First-principles data

compound  case  functional  remark  ΔBE(Al 2p3/2) vs. the substrate peak [eV]
bare, unpassivated (0001) surface of the α polymorph of Al2O3  surface Al atom (bonded to 3 O, and to I of the adsorbate; 0.4 Å above the adsorbate-free surface's top heavy atom; one of 3 alike) beside reacted HfI4 (split into HfI3 (on Al and O) and I (on Al)), coverage 0.73 per nm²  HSE06 ΔSCF on r2SCAN+rVV10 geometries  its lab check passed, but had no case like this; other products may be lower  0.43